HSEsol run on Rh2Si3Te3 (space group R-3) (remark: without LO-TO splitting) finished: ω_max(Γ) = 431 cm⁻¹
DFT (r2SCAN) run on Y2Sc4Si6O21 (space group P21/c) finished: formation energy per atom = -3.45 eV/atom
r2SCAN+rVV10 run on In3MgSb3Te (space group R3m) finished: modulus of elasticity in shear = 18 GPa, elastic modulus (E) = 48 GPa
DFT (r2SCAN) run on BaZnBr4 (space group Pnna) finished: density ρ = 4.31 g/cc, signed distance to the hull of all other phases (positive above) = -4 meV atom⁻¹, crystal binding energy relative to isolated atoms = 3.27 eV/atom
at 0 K, r2SCAN run on Ti2Al2Y2SrBaO12 (space group Cm) finished: maximum r_ij^S = 23.21 pm/V, clamped (n³r)_max = 245.3 pm/V, max. n³r^S/ε (ε parallel to the field) = 4.25 pm/V
r2SCAN+rVV10 run on As2SeS2 (space group Pmn21) finished: B_0 = 19 GPa
DFT (r2SCAN) run on WTaN (space group P4/nmm) finished: modulus of elasticity in shear = 191 GPa, elastic modulus (E) = 484 GPa
DFT (r2SCAN) run on MnReV2 (space group P4/mmm) finished: density ρ = 10.52 g/cc, signed distance to the hull of all other phases (positive above) = 19 meV atom⁻¹, crystal binding energy relative to isolated atoms = 5.34 eV/atom, N(E_F) = 0.50 per eV per atom